r2SCAN run on CsSrRh4As4 [P4/mmm] finished: heat of formation = -0.80 eV per atom